Simulation summary

compound; functional; remark; static relative permittivity εr
amorphous Ta90Sc10 oxide; r2SCAN; a learned potential made the glass; 18.486
hafnium scandium silicon oxide glass (Sc/(Hf+Sc+Si) = 0.08, Si/(Hf+Sc+Si) = 0.05); r2SCAN; a learned potential made the glass; 19.408
amorphous Nb53Si24Ti23 oxide; r2SCAN; a learned potential made the glass; 17.539
yttrium zirconium aluminum hafnium oxide glass (Zr/(Y+Zr+Al+Hf) = 0.25, Al/(Y+Zr+Al+Hf) = 0.22, Hf/(Y+Zr+Al+Hf) = 0.09); r2SCAN; a learned potential made the glass; 17.585
aluminum silicon yttrium oxide glass (Si/(Al+Si+Y) = 0.34, Y/(Al+Si+Y) = 0.13); r2SCAN; a learned potential made the glass; 7.251
amorphous Hf53Mg47 oxide; r2SCAN; a learned potential made the glass; 16.427
Ge–Si–Te–Se glass (13 at.% Ge, 23 at.% Si, 35 at.% Te and 29 at.% Se); r2SCAN; a learned potential made the glass; 10.477
hafnium aluminum titanium oxide glass (Al/(Hf+Al+Ti) = 0.39, Ti/(Hf+Al+Ti) = 0.08); r2SCAN; a learned potential made the glass; 16.313
tantalum titanium gallium oxide glass (Ti/(Ta+Ti+Ga) = 0.07, Ga/(Ta+Ti+Ga) = 0.06); r2SCAN; a learned potential made the glass; 17.039
amorphous Al69Zn18Si13 oxide; r2SCAN; a learned potential made the glass; 8.085
silicon calcium boron oxide glass (Ca/(Si+Ca+B) = 0.25, B/(Si+Ca+B) = 0.12); r2SCAN; a learned potential made the glass; 5.803
silicon boron germanium oxide glass (B/(Si+B+Ge) = 0.39, Ge/(Si+B+Ge) = 0.11); r2SCAN; a learned potential made the glass; 3.997
zinc germanium oxide glass (Ge/(Zn+Ge) = 0.26); r2SCAN; a learned potential made the glass; 11.096
amorphous Al68Si32 oxynitride with 31% N; r2SCAN; a learned potential made the glass; 8.432
amorphous Hf57Zr37Sc6 oxide; r2SCAN; a learned potential made the glass; 19.342
amorphous Si45N30C25 at 2.381 g/cm³; r2SCAN; a learned potential made the glass; 9.102
Sn-Zn-In-O glass (cation ratio Sn:Zn:In = 45:36:19); r2SCAN; a learned potential made the glass; 14.353
(Zr0.91Hf0.09)O2 glass; r2SCAN; a learned potential made the glass; 25.387
amorphous La36Ge9Te55 oxide; r2SCAN; a learned potential made the glass; 17.268
amorphous Al76Zr24 oxynitride with 40% N; r2SCAN; a learned potential made the glass; 13.019
amorphous Ge33As27Te22Se18; r2SCAN; a learned potential made the glass; 20.701
Ge–As–Se glass (26 at.% Ge, 36 at.% As and 38 at.% Se); r2SCAN; a learned potential made the glass; 12.821
amorphous La66Si25Sr9 oxynitride with 21% N; r2SCAN; a learned potential made the glass; 20.305
Ge–Sb–Se glass (26 at.% Ge, 17 at.% Sb and 57 at.% Se); r2SCAN; a learned potential made the glass; 17.287
tin silicon zinc oxide glass (Si/(Sn+Si+Zn) = 0.26, Zn/(Sn+Si+Zn) = 0.22); r2SCAN; a learned potential made the glass; 10.751
tantalum silicon oxide glass (Si/(Ta+Si) = 0.12); r2SCAN; a learned potential made the glass; 16.171
indium hafnium tin oxide glass (Hf/(In+Hf+Sn) = 0.29, Sn/(In+Hf+Sn) = 0.16); r2SCAN; a learned potential made the glass; 16.138
hafnium silicon aluminum titanium oxide glass (Si/(Hf+Si+Al+Ti) = 0.18, Al/(Hf+Si+Al+Ti) = 0.15, Ti/(Hf+Si+Al+Ti) = 0.08); r2SCAN; a learned potential made the glass; 14.416
Si0.554N0.446:H glass (17 at.% H, mass density 2.351 g cm⁻³); r2SCAN; a learned potential made the glass; 9.337
W-doped In2O3 glass (7 cation % W); r2SCAN; a learned potential made the glass; 16.872
Ge–Te–Se–S glass (27 at.% Ge, 36 at.% Te, 27 at.% Se and 10 at.% S); r2SCAN; a learned potential made the glass; 15.706
Ge–As–Te–S glass (17 at.% Ge, 48 at.% As, 5 at.% Te and 30 at.% S); r2SCAN; a learned potential made the glass; 12.072